Simulation summary

When a neutral Sn-on-Ge antisite (site 2 of 3) in SnGe3S2Se2 (R3m) (32-atom cell, from the pure elements) is calculated with GGA-PBEsol, the formation energy is -0.24 eV.

When the point defect V(Nd)⁰ in B2CNdNi2 (I4/mmm) (supercell size: 30 atoms, reference: pure elements) is calculated with GGA-PBEsol, the formation energy is 4.74 eV.

When the point defect V(Ca)⁰ (site 1 of 2) in Ca2HfSb4Zr (P2/m) (supercell size: 32 atoms, reference: pure elements) is calculated with PET-OMat-S (machine-learned potential), the formation energy is 2.81 eV.

We ran HSE06+D3(BJ) on the point defect I(Pb)⁰ in I2La2Pb (R-3m) (supercell size: 35 atoms, reference: pure elements) (remark: doubtful: it includes the strain energy of another functional's geometry) and found that its formation energy is -1.17 eV.